Calculated properties

trigonal GeBi2Sb2S7 [P-3m1, #164] | LDA | enthalpy of formation: -0.34 eV/atom
monoclinic PbSO3 [P2_1/m, #11], +2.4% shear, axes [010] and [100] | SevenNet-l3i5 (machine-learned potential) | total energy per atom referenced to zero strain: 0.169 meV atom⁻¹ | shearing stress (τ): 0.182 GPa
CO2 phase III, at a pressure of 2 GPa | r2SCAN | electron effective mass m*: 0.72 m₀
tetragonal VCo4Ge6 [I-42m, #121] | r2SCAN | enthalpy of formation: -0.06 eV/atom
triclinic Nb2MoWS6Se2 [P1, #1] | HSE06+D3(BJ) (remark: doubtful) | computed direct band gap: 0.456 eV
orthorhombic In3GaAs2Sb2 [Pmm2, #25] | PET-MAD-S 1.6 (machine-learned potential) | V/N: 30.1 Å³/atom
tetragonal Co3Al [P4/mmm, #123] | LDA | enthalpy of formation: -0.22 eV/atom
triclinic N [P-1, #2] | r2SCAN+D3(BJ) (remark: doubtful) | hole effective mass (harmonic mean over directions): 5.303 m₀
cubic Ti4Nb4W4CoCu3 [P-43m, #215] | r2SCAN | density of states within about 0.4 eV of the Fermi energy: 0.766 states/eV per atom | spin polarisation in the vicinity of the Fermi level: 4.62 % | maximum local spin moment: 1.546 μ_B
tetragonal MgCdTeSe [P4/mmm, #123] | PET-OMat-S (machine-learned potential) | enthalpy of formation: -0.65 eV/atom
hexagonal CoGe [P6_3/mmc, #194] | PBEsol | density of states within about 0.2 eV of the Fermi energy: 0.562 states/eV per atom
Mg4SSe3 [Amm2] | PBEsol | V/N: 25.2 Å³/atom
rhombohedral PtIn2GeO6 [R3, #146], +1.2% [0001] uniaxial strain | PBEsol | V/N: 11.9 Å³/atom
tetragonal Hf4FeGa [P4/mcc, #124] | PBEsol+DMFT | maximum PM-phase persistent d-shell moment: 0.150 μ_B | max. instantaneous d moment: 1.718 μ_B | effective mass enhancement: 1.048
cubic CoIn2 [Fm-3m, #225] | PBEsol (remark: without LO-TO splitting) | top zone-centre optical mode: 187 cm-1
trigonal Hf2ZrSe3Te3 [P3m1, #156] | r2SCAN+rVV10 (remark: doubtful: it includes the strain energy of another functional's geometry) | enthalpy of formation: -1.28 eV/atom